We ran r2SCAN+rVV10 on an orthorhombic (Pca2_1) Hf₀.₅Zr₀.₅O₂(001) ferroelectric capacitor with W(110) electrodes at zero bias (8 cation planes thick, ordered alloy, bcc W strained to fit the film, abrupt single-domain model, polarization counted from cubic fluorite, with 1 O added for each outermost cation at its top interface, polarized toward the top interface, at the interface that the polarization points away from) (remark: not checked against measurements) and found that its O(film)–W(electrode) contacts per unit interface area is 18.9 per nm², its shortest O(film)–W(electrode) distance is 2.07 Å, its average O(film)–W(electrode) bond length is 2.18 Å, its Zr(film)–W(electrode) contacts per unit interface area is 13.9 per nm², its shortest Zr(film)–W(electrode) distance is 2.93 Å and its average Zr(film)–W(electrode) bond length is 3.40 Å.